First-principles data

| Formula | System | Method | Remark | C 1s binding energy (referenced to the vacuum level of the adsorbate-free surface, calibrated to one measured line) [eV] |
|---|---|---|---|---|
| hydroxylated α-cristobalite SiO<sub>2</sub>(101) (single silanols, 4.9 OH/nm²) | C atom (in C6H18Cl2GeSbSi2; bonded to 3 H and Si; one of 6 alike) of the adsorbed product of the step O-GeCl3* + Sb(SiMe3)3 → O-GeCl2(Sb(SiMe3)2)* + SiMe3Cl (earlier: GeCl4 binds at O-H and loses Cl as HCl), coverage 0.61 per nm² | PBEsol ΔSCF on r2SCAN+rVV10 geometries | its lab check passed, but had no case like this; the product may have lower forms; less sure, as electrons probably drifted into a level that the hole pulls down | 289.74 |